elementary reaction SiH4* → SiH3* + H* on the Si-terminated (111) surface of C54-phase TiSi2 at a preadsorbed Ti coverage of 17.6 nm⁻², supercell area of 1.36 nm² by harmonic transition-state theory on r2SCAN+rVV10//rev-vdW-DF2 (remark: the same calculation in rev-vdW-DF2 missed its lab check on clean surfaces' barriers; the program warned about an electronic state; an adsorbed state may be short-lived; the saddle is mainly another motion than the bond's breaking) -> log₁₀(k_−1/s⁻¹), reverse step, per site with θ = 1 for each reacting adsorbate, T = 300 °C -10.2
amorphous HfO2 with 6.7×10¹⁴ OH/cm², reaction OH* + triazole → C2H2N3* + H2O (triazole = 1,2,4-triazole), surface cell area 1.19 nm² by rev-vdW-DF2//r2SCAN+rVV10 (remark: not checked against measurements; one patch of a glass that a learned potential made) -> reaction energy from the separated reactants to the adsorbed products -0.70 eV, overall energy change of reaction from isolated reactants to isolated products -0.06 eV, energy required to desorb the gaseous product 0.64 eV
tetragonal Mo5Si3 (molybdenum silicide) [I4/mcm, #140], stoichiometric composition by PBEsol + transition-state theory with r2SCAN vibrations (remark: the same calculation in r2SCAN missed its lab check on diffusion in compounds; a lower path may exist) -> local Arrhenius slope −kB ∂ln D/∂(1/T) at 300 °C for net-transport, non-tracer D of Mo along c 3.21 eV, lg D of Mo parallel to c at 100 °C, mass-transport diffusivity rather than tracer diffusivity, D in cm² s⁻¹ -44.9, lg D of Mo parallel to c at 300 °C, mass-transport diffusivity rather than tracer diffusivity, D in cm² s⁻¹ -29.7, lg D of Mo parallel to c at 400 °C, mass-transport diffusivity rather than tracer diffusivity, D in cm² s⁻¹ -25.5
CoH(PF3)3 on Co/Si-terminated CoSi(100) by rev-vdW-DF2 -> shortest interfacial Co–Si bond, adsorbate Co to surface Si 2.21 Å, shortest Co-Co bond length at the adsorbate/surface interface 2.72 Å, shortest interfacial P–Co bond, adsorbate P to surface Co 2.23 Å, shortest interfacial H–Co bond, adsorbate H to surface Co 1.64 Å, length of the longest Co-P bond within the adsorbed species 2.36 Å, length of the longest F-P bond within the adsorbed species 1.64 Å
am-Ga2O3, O atom (neighbours Ga at 1.80 Å (which has 4 O), Ga at 1.82 Å (4 O), Ga at 2.34 Å (4 O); 3.01 Å from the defect) at an O vacancy (charge 0; the missing O was bonded to 3 Ga; nearest metals Ga at 1.1 Å, Ga at 1.7 Å, Ga at 2.6 Å, Ga at 3.1 Å and Ga at 3.5 Å), broadening of 1 eV, energy axis shifted so the ZnO peak matches experiment by r2SCAN with a full core hole (remark: not checked against measurements; a learned potential made the glass) -> O K-edge absorption cross section at the 1st of 3 peaks 1.07 Mb, O K-edge absorption cross section at the 2nd of 3 peaks 0.74 Mb, oxygen K-edge X-ray absorption cross section at peak 3 of 3 0.45 Mb
non-crystalline In–Ga–Zn oxide with [In]:[Ga]:[Zn] = 1:3:6, O atom (neighbours Zn at 1.93 Å (which has 4 O), In at 2.14 Å (6 O), In at 2.15 Å (5 O); 5.01 Å from the defect) at an O vacancy holding two H (charge +1; as two H on metals; the missing O was bonded to 4 Zn; nearest metals Zn at 1.8 Å, Zn at 2.1 Å, Zn at 2.5 Å, Zn at 2.8 Å and Ga at 3.4 Å) by LAK on r2SCAN geometries (remark: a learned potential made the glass; the structure isn't a minimum in HSE06; this form is never the stable one in HSE06) -> A_iso(¹⁷O) -24.6 MHz, ¹⁷O hyperfine tensor eigenvalue closest to zero 0.3 MHz, intermediate-magnitude principal component of the oxygen-17 hyperfine interaction 0.6 MHz, largest-magnitude principal value of the ¹⁷O hyperfine tensor -74.6 MHz
GaAs(110), with one OH on each top Ga and one H on each top As, etch step *AsH + HF(g) → F (on 1 Ga) + *AsH-H (HF splitting its H-F bond), 1.35 nm² supercell by rev-vdW-DF2//r2SCAN+rVV10 (remark: not checked against measurements; the surface is metastable, as it has a lower form) -> E_ads before reaction (negative = bound) -0.84 eV, reaction energy relative to the separated reactants 0.09 eV
electron-induced dipolar dissociation of gaseous SiCl(OH) into Cl⁻ and Si(OH)⁺ by ωB97M-V//ωB97X-D3(BJ) (remark: not checked against measurements) -> reaction threshold energy from thermochemistry at 0 K 7.58 eV
Mo((CH3)3CN) adsorbed on Mo(110) precovered with 10.7 O per nm², supercell area of 1.12 nm² by optB88-vdW//rev-vdW-DF2 (remark: the same calculation in rev-vdW-DF2 missed its lab check on clean surfaces; the layer rearranges into a higher form than its reference, and a lower one may exist; a bond is so stretched that an adsorbate may be little more than its pieces; a ligand is bound by another atom than usual; the layer has a lower arrangement that the search missed) -> change in E_ads with respect to the pristine surface (positive = less strongly bound) 1.11 eV
gas-phase bond fission of InFI yielding InF + I by CCSD(T)//ωB97X-D3(BJ) (remark: not checked against measurements) -> BDE(0 K) 0.62 eV
gaseous InH2F, name: fluorodihydridoindium by CCSD(T)//ωB97X-D3(BJ) (remark: not checked against measurements) -> first vertical ionization energy 11.47 eV, adiabatic ionization energy (AIE) including structural rearrangement of the cation 8.16 eV, E(neutral) − E(anion) with both at the neutral equilibrium geometry 0.31 eV, adiabatic electron affinity EA_ad 0.86 eV, vertical detachment energy of the anion 1.72 eV
rutile TiO2 supercell (16 formula units) containing 1 oxygen vacancy and 2 Al substituting for Ti, lowest-energy arrangement considered, +2% biaxial epitaxial strain, (100) film, SG P1 by DFT-PBEsol (remark: not checked against measurements; the rutile cell can't hold a distortion that may lower it) -> frequency of the lowest optical mode at Γ in the 47-atom cell without LO-TO splitting 80 cm⁻¹, highest optic-mode wavenumber at the Brillouin-zone centre (cell of 47 atoms, LO–TO splitting omitted) 868 cm⁻¹